{"compound": "pristine (0001) facet of Co", "system": "ordered monolayer of the alcohol C4H10O (R-OH → RO* + ½ H2, R = butyl), 4.76 molecules/nm², 1 per cell", "method": "BEEF-vdW on rev-vdW-DF2 geometries", "remark": "not checked against measurements; uncertain by about 0.2 μB", "FM slab spin moment difference, coated minus uncoated [μB per molecule]": 0.0}